r2SCAN run on Ta4WC2N3 (space group P3m1), neutral N-on-C antisite (next to 6 Ta), 40-atom cell finished: DOS near E_F (about ±0.4 eV) = 0.248 states/eV per atom
HISS run on Ti5WZn2 (space group I4/mmm), (100) surface, 11.3 Å film (remark: doubtful: it includes the strain energy of another functional's geometry) finished: surface energy per unit area = 2.3 J/m^2
r²SCAN+rVV10 run on Mo2CoNiSi2 (space group R3m) finished: DOS near E_F (about ±0.2 eV) = 0.928 states/eV per atom
PBEsol run on WMoIr3Co3 (space group P-6m2) finished: DOS near E_F (about ±0.4 eV) = 0.770 states/eV per atom, spin polarization around the Fermi energy = 3.01 %, maximum site-projected spin moment = 0.511 Bohr magnetons
PBEsol run on Ti2PtAl3 (space group Imma), neutral O interstitial, 24-atom cell finished: DOS near E_F (about ±0.4 eV) = 0.646 states/eV per atom
PBEsol run on beta′-MoO3, rhodium-on-molybdenum substitution (site 2 of 2), site fraction 1/8 finished: calculated E_LUMO − E_HOMO = 0.156 eV
AM05 run on Pt3Si (space group I4/mcm) finished: calculated bandgap energy = 0.0 eV
LDA run on BaCu2Si (space group P63/mmc) finished: DOS near E_F (about ±0.2 eV) = 0.380 states/eV per atom
TM run on Ca4Ga2Al (space group R-3m) (remark: doubtful: it includes the strain energy of another functional's geometry) finished: E_form = -0.3 eV atom⁻¹
LDA run on CaSc2Pt3(1 1 0) (space group P4/mmm), 9.2 Å thick film (remark: doubtful) finished: DOS near E_F (about ±0.2 eV) = 0.523 states/eV per atom
HSE06 run on Ca2IrB (space group R3m) finished: DOS near E_F (about ±0.4 eV) = 0.464 states/eV per atom
MACE-MPA-0 (machine-learned potential) run on NaTl2CrCl6 (space group P-3m1) (remark: without LO-TO splitting) finished: highest Γ-point phonon frequency = 304 cm^-1
BLYP run on AgGaTe2 (space group I-42d), lithium-on-gallium substitution, site fraction 1/8 finished: ΔE_sub = 0.1 eV
PBEsol run on CsAgS3 (space group C2/c) finished: hole effective mass (harmonic mean over directions) = 1.324 m_0
LDA run on W5RuPt4(1 0 1) (space group P4/mmm), 10.8 Å thick film finished: work function Φ = 5.0 eV
SCAN+rVV10 run on SrSnF6 (space group Fm-3m) (remark: doubtful: it includes the strain energy of another functional's geometry) finished: E_form = -3.3 eV atom⁻¹
vdW-DF-C09 run on Ba6NO3F2(0 1 0) (space group C2/m), 17.6 Å thick film (remark: doubtful: it includes the strain energy of another functional's geometry) finished: surface energy per unit area = 0.8 J/m^2
r2SCAN run on Zr10AlSnSb4 (space group C2), neutral Zr-on-Sb antisite, 32-atom cell finished: DOS near E_F (about ±0.4 eV) = 0.731 states/eV per atom
r2SCAN run on CsTlTe (space group P3m1), (11-20) surface, 9.9 Å film finished: electron affinity χ = 2.0 eV
r2SCAN run on CaLaPtSi (space group Pm) finished: E_form = -0.9 eV atom⁻¹
r2SCAN run on Sc2CuGa2(1 0 0) (space group P4/mbm), 12.9 Å thick film finished: DOS near E_F (about ±0.2 eV) = 0.717 states/eV per atom
LDA run on Sc2Cu2Sn (space group Cmmm), (110) surface, 15.8 Å film finished: work function Φ = 3.6 eV
r²SCAN+rVV10 run on Ta4GeS7 (space group R3m), pair in the middle configuration finished: a-axis length = 6.571 Å, unit-cell edge length c = 35.89 Å, d_min(Ge–Ge) = 4.222 Å
r2SCAN run on HfPdAu2 (space group Pmmn), (001) surface, 20.0 Å film finished: DOS near E_F (about ±0.2 eV) = 0.434 states/eV per atom